DFT results

DFT-HSE06 predicts that LiNbO3-type PbZnO3 [R3c] has a theoretical smallest direct band-gap energy E_g,dir of 1.17 eV, a theoretical E_gap with SO coupling of 1.18 eV and a theoretical lowest direct bandgap including spin-orbit interaction of 1.18 eV.
DFT-HSE06 gives KBa2LaS4 [P2/m] a theoretical smallest direct band-gap energy E_g,dir of 2.37 eV and a theoretical E_gap with SO coupling of 2.35 eV.
DFT-HSE06 gives KCe2Br7 [Cmmm] a theoretical smallest direct band-gap energy E_g,dir of 4.39 eV.
DFT-HSE06 gives NaCmTe2 [R-3m] a theoretical smallest direct band-gap energy E_g,dir of 2.01 eV and a theoretical E_gap with SO coupling of 1.59 eV.
DFT-HSE06 gives AcSbF8 [P21/m] a theoretical smallest direct band-gap energy E_g,dir of 6.18 eV, a theoretical E_gap with SO coupling of 6.07 eV and a theoretical lowest direct bandgap including spin-orbit interaction of 6.07 eV.
DFT-HSE06 predicts that MnWO4 [C2/c] has a theoretical smallest direct band-gap energy E_g,dir of 3.34 eV and a theoretical E_gap with SO coupling of 3.24 eV.
r2SCAN+rVV10 predicts that C7H2Cl3N [P21/c] has a theoretical smallest direct band-gap energy E_g,dir of 3.58 eV.
DFT-HSE06 predicts that manganese hexafluorozirconate [R-3] has a theoretical smallest direct band-gap energy E_g,dir of 5.94 eV.
DFT-HSE06 predicts that praseodymium oxysulphide [P-3m1] (remark: 4f levels left out) has a theoretical smallest direct band-gap energy E_g,dir of 4.52 eV.
DFT-HSE06 predicts that Fr2RbZrOF5 [I4mm] has a theoretical smallest direct band-gap energy E_g,dir of 5.99 eV, a theoretical E_gap with SO coupling of 5.93 eV and a theoretical lowest direct bandgap including spin-orbit interaction of 5.95 eV.
DFT-HSE06 gives NaZn3F7 [C2/c] a theoretical smallest direct band-gap energy E_g,dir of 5.31 eV and a theoretical E_gap with SO coupling of 5.30 eV.
DFT-HSE06 predicts that SrZnF6 [P-1] has a theoretical smallest direct band-gap energy E_g,dir of 2.34 eV.